{"compound": "rhombohedral Li3SrOsN3", "space_group": "R-3, No. 148", "method": "DFT (r2SCAN)", "mean Bader charge (Li) [e]": 0.86, "mean Bader charge (Sr) [e]": 1.46, "mean Bader charge (Os) [e]": 0.93, "mean Bader charge (N) [e]": -1.66}
{"compound": "hexagonal BaGa12O19", "space_group": "P63mc, No. 186", "method": "DFT (r2SCAN)", "mean Bader charge (Ba) [e]": 1.61, "mean Bader charge (Ga) [e]": 1.99, "mean Bader charge (O) [e]": -1.34}
{"compound": "monoclinic La5Ni2Au5", "space_group": "C2/m, No. 12", "method": "DFT (r2SCAN)", "mean Bader charge (La) [e]": 1.51, "mean Bader charge (Ni) [e]": -0.54, "mean Bader charge (Au) [e]": -1.29}
{"compound": "monoclinic Li3Pu2HfSe6", "space_group": "C2/m, No. 12", "method": "DFT (r2SCAN)", "mean Bader charge (Li) [e]": 0.91, "mean Bader charge (Pu) [e]": 1.61, "mean Bader charge (Hf) [e]": 2.06, "mean Bader charge (Se) [e]": -1.33}
{"compound": "orthorhombic TiV14Mo", "space_group": "Cmmm, No. 65", "method": "DFT (r2SCAN)", "mean Bader charge (Ti) [e]": 0.87, "mean Bader charge (V) [e]": 0.03, "mean Bader charge (Mo) [e]": -1.28}
{"compound": "C10H8Cl4O6Pb", "space_group": "C2/c", "method": "r2SCAN+rVV10", "mean Bader charge (Pb) [e]": 1.54, "mean Bader charge (H) [e]": 0.18, "mean Bader charge (C) [e]": 0.52, "mean Bader charge (O) [e]": -1.23, "mean Bader charge (Cl) [e]": -0.19}
{"compound": "C18H17BrO2S", "space_group": "P-1", "method": "r2SCAN+rVV10", "mean Bader charge (C) [e]": 0.02, "mean Bader charge (H) [e]": 0.05, "mean Bader charge (O) [e]": -1.25, "mean Bader charge (S) [e]": 1.40, "mean Bader charge (Br) [e]": -0.11}
{"compound": "tetragonal Ba2ScAg3Sb4", "space_group": "P-4m2, No. 115", "method": "r2SCAN+rVV10", "mean Bader charge (Ba) [e]": 1.30, "mean Bader charge (Sc) [e]": 1.46, "mean Bader charge (Ag) [e]": -0.29, "mean Bader charge (Sb) [e]": -0.80}
{"compound": "CaS2O7", "space_group": "P-1", "method": "DFT (r2SCAN)", "mean Bader charge (Ca) [e]": 1.71, "mean Bader charge (S) [e]": 4.03, "mean Bader charge (O) [e]": -1.40}
{"compound": "tetragonal TaAu3", "space_group": "P4/mmm, No. 123", "method": "DFT (r2SCAN)", "mean Bader charge (Ta) [e]": 1.23, "mean Bader charge (Au) [e]": -0.41}
{"compound": "orthorhombic HfCr6Ga6", "space_group": "Imm2, No. 44", "method": "DFT (r2SCAN)", "mean Bader charge (Hf) [e]": 1.48, "mean Bader charge (Cr) [e]": 0.31, "mean Bader charge (Ga) [e]": -0.56}
{"compound": "rhombohedral Pr2Rh3Si", "space_group": "R-3m, No. 166", "method": "DFT (r2SCAN)", "mean Bader charge (Pr) [e]": 1.38, "mean Bader charge (Rh) [e]": -0.91, "mean Bader charge (Si) [e]": -0.05}
{"compound": "CuMnTe2", "space_group": "P-4m2", "method": "r2SCAN+rVV10", "mean Bader charge (Cu) [e]": 0.24, "mean Bader charge (Mn) [e]": 0.92, "mean Bader charge (Te) [e]": -0.58}
{"compound": "CuRhTeO6", "space_group": "C2/c", "method": "r2SCAN+U", "mean Bader charge (Cu) [e]": 1.34, "mean Bader charge (Rh) [e]": 1.64, "mean Bader charge (Te) [e]": 3.33, "mean Bader charge (O) [e]": -1.05}
{"compound": "hexagonal YbAgSi", "space_group": "P-62m, No. 189", "method": "DFT (r2SCAN)", "mean Bader charge (Yb) [e]": 1.45, "mean Bader charge (Ag) [e]": -0.48, "mean Bader charge (Si) [e]": -0.96}
{"compound": "K2CdFeCl6", "space_group": "P-1", "method": "r2SCAN+U+rVV10", "mean Bader charge (K) [e]": 0.88, "mean Bader charge (Cd) [e]": 1.24, "mean Bader charge (Fe) [e]": 1.38, "mean Bader charge (Cl) [e]": -0.73}
{"compound": "monoclinic Ti5TaNb2", "space_group": "Cm, No. 8", "method": "DFT (r2SCAN)", "mean Bader charge (Ti) [e]": 0.68, "mean Bader charge (Ta) [e]": -1.49, "mean Bader charge (Nb) [e]": -0.96}
{"compound": "monoclinic K2CdCrCl6", "space_group": "P21/c, No. 14", "method": "r2SCAN+U+rVV10", "mean Bader charge (K) [e]": 0.87, "mean Bader charge (Cd) [e]": 1.21, "mean Bader charge (Cr) [e]": 1.41, "mean Bader charge (Cl) [e]": -0.73}
{"compound": "triclinic Cs2Cu3CoF10", "space_group": "P-1, No. 2", "method": "r2SCAN+U", "mean Bader charge (Cs) [e]": 0.93, "mean Bader charge (Cu) [e]": 1.40, "mean Bader charge (Co) [e]": 1.56, "mean Bader charge (F) [e]": -0.76}
{"compound": "tetragonal Ca2Au3ZnGe4", "space_group": "P-4m2, No. 115", "method": "DFT (r2SCAN)", "mean Bader charge (Ca) [e]": 1.46, "mean Bader charge (Au) [e]": -0.97, "mean Bader charge (Zn) [e]": 0.26, "mean Bader charge (Ge) [e]": -0.07}
{"compound": "orthorhombic Sc3Mg2Pd3", "space_group": "Immm, No. 71", "method": "DFT (r2SCAN)", "mean Bader charge (Sc) [e]": 1.54, "mean Bader charge (Mg) [e]": 0.60, "mean Bader charge (Pd) [e]": -1.93}
{"compound": "monoclinic Cs6Au2I3Cl", "space_group": "C2/m, No. 12", "method": "r2SCAN+rVV10", "mean Bader charge (Cs) [e]": 0.81, "mean Bader charge (Au) [e]": -0.79, "mean Bader charge (I) [e]": -0.80, "mean Bader charge (Cl) [e]": -0.86}
{"compound": "monoclinic La8AgGa2", "space_group": "C2/m, No. 12", "method": "DFT (r2SCAN)", "mean Bader charge (La) [e]": 0.66, "mean Bader charge (Ag) [e]": -1.75, "mean Bader charge (Ga) [e]": -1.78}
{"compound": "Li2CaOsO6", "space_group": "P21/c", "method": "DFT (r2SCAN)", "mean Bader charge (Li) [e]": 0.91, "mean Bader charge (Ca) [e]": 1.63, "mean Bader charge (Os) [e]": 3.01, "mean Bader charge (O) [e]": -1.08}
{"compound": "Co2Ni4Zn", "space_group": "C2/m", "method": "DFT (r2SCAN)", "mean Bader charge (Co) [e]": 0.13, "mean Bader charge (Ni) [e]": -0.13, "mean Bader charge (Zn) [e]": 0.25}
{"compound": "C13H13N5O", "space_group": "P-1", "method": "r2SCAN+rVV10", "mean Bader charge (C) [e]": 0.47, "mean Bader charge (H) [e]": 0.13, "mean Bader charge (O) [e]": -1.16, "mean Bader charge (N) [e]": -1.31}
{"compound": "triclinic NaYbF4", "space_group": "P1, No. 1", "method": "DFT (r2SCAN)", "mean Bader charge (Na) [e]": 0.91, "mean Bader charge (Yb) [e]": 2.35, "mean Bader charge (F) [e]": -0.82}
{"compound": "monoclinic K2NaBO3", "space_group": "C2, No. 5", "method": "DFT (r2SCAN)", "mean Bader charge (K) [e]": 0.83, "mean Bader charge (Na) [e]": 0.86, "mean Bader charge (B) [e]": 2.36, "mean Bader charge (O) [e]": -1.63}
{"compound": "monoclinic CdAl2Br8", "space_group": "C2/m, No. 12", "method": "r2SCAN+rVV10", "mean Bader charge (Cd) [e]": 1.10, "mean Bader charge (Al) [e]": 2.36, "mean Bader charge (Br) [e]": -0.73}
{"compound": "tetragonal NbFe2Ni", "space_group": "P4/mmm, No. 123", "method": "DFT (r2SCAN)", "mean Bader charge (Nb) [e]": 1.04, "mean Bader charge (Fe) [e]": -0.19, "mean Bader charge (Ni) [e]": -0.66}
{"compound": "monoclinic C7H9CuIN", "space_group": "C2/c, No. 15", "method": "r2SCAN+rVV10", "mean Bader charge (N) [e]": -1.33, "mean Bader charge (H) [e]": 0.05, "mean Bader charge (Cu) [e]": 0.46, "mean Bader charge (C) [e]": 0.13, "mean Bader charge (I) [e]": -0.47}
{"compound": "orthorhombic Ca2Ir2Sn", "space_group": "Immm, No. 71", "method": "DFT (r2SCAN)", "mean Bader charge (Ca) [e]": 1.38, "mean Bader charge (Ir) [e]": -1.42, "mean Bader charge (Sn) [e]": 0.09}